DFT results

Task: estimate the TASK on r2SCAN geometries result for Zn-substituted SiGe (F-43m, 3.12% Zn occupancy on the Ge site, 7.3×10²⁰ cm⁻³) (ordered-alloy model without spin-orbit coupling, periodic arrangement of neutral dopant atoms, undoped bulk r2SCAN cell dimensions) (remark: the same calculation in HSE06 missed its lab check).
Answer: plasma effective mass of holes (undoped host, rigid bands, same carrier density) 0.321 mₑ and unscreened Drude plasma frequency of the pure host with equivalent rigid-band hole doping 2.51 eV

Q: What does r²SCAN give for Zn-substituted InAlP2 (P-4m2, 3.12% of In atoms replaced, dopant density 3.4×10²⁰ cm⁻³) (ordered-alloy model without spin-orbit coupling, periodic arrangement of neutral dopant atoms, undoped bulk r2SCAN cell dimensions) (remark: the same calculation in HSE06 missed its lab check)?
A: The plasma effective mass of holes (undoped host, rigid bands, same carrier density) is 0.589 mₑ and the unscreened Drude plasma frequency of the pure host with equivalent rigid-band hole doping is 0.893 eV.

Q: What does TASK on r2SCAN geometries give for GaP (F-43m) with Cd on 3.12% of the Ga sites (7.7×10²⁰ cm⁻³) (periodic array of neutral dopants, at the undoped r2SCAN lattice, no spin-orbit coupling) (remark: the same calculation in HSE06 missed its lab check)?
A: The plasma effective mass of holes (undoped host, rigid bands, same carrier density) is 0.436 mₑ and the unscreened Drude plasma frequency of the pure host with equivalent rigid-band hole doping is 1.56 eV.

Task: estimate the TASK on r2SCAN geometries result for BP (F-43m) with a substitutional sulfur concentration of 2.7×10²¹ cm⁻³ (6.25% of the phosphorus sublattice) (regularly spaced neutral dopants, constrained to the pristine r2SCAN cell, no SO coupling) (remark: the same calculation in HSE06 missed its lab check).
Answer: optical mass m_opt of the unperturbed host bands filled to the same electron concentration 0.418 mₑ and bare plasma energy for the same number of electrons in the rigid bands of the undoped host 2.97 eV

Task: estimate the TASK on r2SCAN geometries result for SiGe (F-43m) with a substitutional cadmium concentration of 1.5×10²¹ cm⁻³ (6.25% of the germanium sublattice) (ordered-alloy model without spin-orbit coupling, periodic arrangement of neutral dopant atoms, undoped bulk r2SCAN cell dimensions) (remark: the same calculation in HSE06 missed its lab check).
Answer: plasma effective mass of holes (undoped host, rigid bands, same carrier density) 0.364 mₑ and unscreened Drude plasma frequency of the pure host with equivalent rigid-band hole doping 3.33 eV

Task: estimate the TASK on r2SCAN geometries result for Be-doped GaAlAs2 (P-4m2, 1.4×10²¹ cm⁻³, 12.5% of Ga sites substituted) (ordered-alloy model without spin-orbit coupling, periodic arrangement of neutral dopant atoms, undoped bulk r2SCAN cell dimensions) (remark: the same calculation in HSE06 missed its lab check).
Answer: plasma effective mass of holes (undoped host, rigid bands, same carrier density) 0.503 mₑ and unscreened Drude plasma frequency of the pure host with equivalent rigid-band hole doping 1.94 eV

Task: estimate the TASK on r2SCAN geometries result for Si-doped InAlP2 (P-4m2, 1.4×10²¹ cm⁻³, 12.5% of Al sites substituted) (ordered-alloy model without spin-orbit coupling, periodic arrangement of neutral dopant atoms, undoped bulk r2SCAN cell dimensions) (remark: the same calculation in HSE06 missed its lab check; the sampled k-points may miss some valleys).
Answer: m*_opt (undoped host + jellium, same electron concentration) 0.455 mₑ and unscreened ω_p of the jellium-compensated pristine host at equal electron concentration 2.03 eV

Q: What does LAK on r2SCAN geometries give for AlAs (F-43m) with Se on 3.12% of the As sites (6.8×10²⁰ cm⁻³) (periodic array of neutral dopants, at the undoped r2SCAN lattice, no spin-orbit coupling) (remark: the same calculation in HSE06 missed its lab check)?
A: The optical mass m_opt of the unperturbed host bands filled to the same electron concentration is 0.432 mₑ and the bare plasma energy for the same number of electrons in the rigid bands of the undoped host is 1.48 eV.